Simulation summary

Formula & Case & Method & Remark & Conduction band minimum below the vacuum level [eV] \\
\hline
ZrPI & two-dimensional structure, strained +1% along both in-plane axes & DFT-r2SCAN & doubtful & 4.80 \\
ordered W$_{0.5}$Mo$_{0.5}$S$_2$ & two-dimensional structure, uniaxial strain ε$_{yy}$ = +6%, y in-plane and ⊥ shortest lattice vector & DFT-PBEsol & - & 4.39 \\
germanium monosulfide (GeS) & two-dimensional structure, strained +0.5% along both in-plane axes & HSE06@PBE & - & 2.91 \\
aluminum nitride (AlN) & two-dimensional structure & DFT-PBE & - & 2.42 \\
Sb$_2$SeTe$_2$ & two-dimensional structure, +3% uniaxial strain along the shortest lattice vector, other dimensions fixed & DFT-PBE & - & 4.66 \\
ZrSSe & sheet & DFT-PBE & doubtful & 5.16 \\
SnPtSe$_2$S$_2$ & two-dimensional structure, strained +1.5% along both in-plane axes & HSE06@PBE & - & 4.49 \\
ordered PbSe$_{0.5}$S$_{0.5}$ & two-dimensional structure & rev-vdW-DF2 & - & 3.10 \\